{"compound": "B3N2P", "space_group": "I-4m2", "system": "+4.5% uniaxial strain along [100]", "method": "AM05", "mean atomic volume [A^3/atom]": 7.8}
{"compound": "intermetallic Pt2ZnGa2", "space_group": "P-3m1", "method": "SCAN", "density of states within about 0.2 eV of the Fermi energy [states/eV per atom]": 0.271}